First-principles data

r2SCAN+rVV10 predicts that BaPtTe (P-6m2) has a permittivity at 633 nm (ε1) of 15 and a permittivity at 633 nm (ε2) of 7.1.
r²SCAN gives Al3Ag4Sr2 (#69) a permittivity at 633 nm (ε1) of -6.9 and a permittivity at 633 nm (ε2) of 15.
r²SCAN predicts that La3IrIn2 (Cmmm) has a permittivity at 633 nm (ε1) of -2.3 and a permittivity at 633 nm (ε2) of 22.
r²SCAN gives CuPt2Cr (#123) a permittivity at 633 nm (ε1) of -6.3 and a permittivity at 633 nm (ε2) of 30.
r²SCAN gives ZnCu2Mg4 (#166) a permittivity at 633 nm (ε1) of -14 and a permittivity at 633 nm (ε2) of 25.
r²SCAN predicts that AlPtCa2O6 (#14) has a permittivity at 633 nm (ε1) of 3.5 and a permittivity at 633 nm (ε2) of 0.65.
r2SCAN+rVV10 gives BiPd2Cs (#59) a permittivity at 633 nm (ε1) of 3.5 and a permittivity at 633 nm (ε2) of 5.6.
r²SCAN predicts that InCrSeF2 (P4/mmm) has a permittivity at 633 nm (ε1) of -2.2 and a permittivity at 633 nm (ε2) of 1.8.